Q: What does GGA-PBEsol give for tetragonal CsAsTe2 (space group P4/mbm, tetragonal)?
A: The formation energy per atom is -0.24 eV per atom.

Q: What does PBEsol0 give for rhombohedral MoAsBr (space group R3m, rhombohedral) (at 2 GPa)?
A: The calculated bandgap is 1.47 eV.

Task: estimate the rev-vdW-DF2 result for rhombohedral ZrTaC2 (space group R-3m, rhombohedral) (under uniaxial strain of +1.2% in the [0001] direction).
Answer: calculated bandgap 0.00 eV

Q: What does GGA-PBE give for orthorhombic CuNiF4 (space group Cmmm, orthorhombic) (+3% [100] uniaxial strain, lateral dimensions fixed) (remark: doubtful)?
A: The avg. NN distance r_NN is 2.043 Å, the distance from fluorine to the closest atom in its first coordination shell is 2.028 Å and the first-shell F bond distance (max.) is 2.099 Å.

Task: estimate the GGA-PBE result for tetragonal TiIn (space group P4/mmm, tetragonal) (under uniaxial strain of -0.75% in the [100] direction).
Answer: DOS near E_F (about ±0.2 eV) 0.837 states/eV per atom, average Fermi velocity 3.567 10⁵ m/s, strain energy 0.499 meV atom⁻¹ and uniaxial stress (tension positive) -1.063 GPa

Q: What does PW91 give for orthorhombic BaHfInSn2 (space group Cmmm, orthorhombic)?
A: The calculated bandgap is 0.00 eV.

Task: estimate the PET-MAD-S 1.6 (machine-learned potential) result for rhombohedral ordered Mg0.5Zn0.5O (space group R3m, rhombohedral).
Answer: volume 11.8 Å3/atom

Task: estimate the PBE+D3 result for Hg4S2SeTe (space group P3m1) (remark: doubtful: it includes the strain energy of another functional's geometry).
Answer: formation energy per atom -0.16 eV per atom

Task: estimate the r²SCAN result for orthorhombic ordered Mg2Hf0.5Ti0.5O4 (space group P222_1, orthorhombic).
Answer: a 6.042 Å, b lattice parameter 6.072 Å, lattice parameter c 8.500 Å, density 4.809 g/cm3 and avg. NN distance r_NN 1.975 Å

Task: estimate the Tersoff (force field) result for trigonal ordered Ge0.75Si0.25 (space group P3m1, trigonal) (under uniaxial strain of -0.5% in the [0001] direction).
Answer: strain energy 0.274 meV atom⁻¹ and uniaxial stress (tension positive) -0.801 GPa

Q: What does PET-OMAD-S+D3(BJ) (machine-learned potential) give for rhombohedral ordered AlP0.5As0.5 (space group R3m, rhombohedral)?
A: The volume is 21.1 Å3/atom.

Task: estimate the AM05 result for Al3As2Sb (space group I-4m2).
Answer: formation energy per atom -0.26 eV per atom

Task: estimate the GGA-PBE result for CoFe (space group P-1).
Answer: magnetic moment 2.17 Bohr magnetons per atom
In experiments on CoFe (CuZn type, Pm-3m), the saturation moment per atom is 2.35 μB (0 K, ordered state).

Task: estimate the SevenNet-l3i5 (machine-learned potential) result for rhombohedral ordered CdSe0.5Te0.5 (space group R3m, rhombohedral) ((0001)-plane biaxial strain: +2%).
Answer: strain energy 5.528 meV atom⁻¹ and direction-averaged in-plane stress σ_ip (positive for tension) 1.316 GPa

Task: estimate the GGA-PBEsol result for InAlO3 (space group R3).
Answer: volume 10.9 Å3/atom

Task: estimate the r²SCAN result for a 2D form of WSeTe.
Answer: calculated minimum vertical band gap 1.434 eV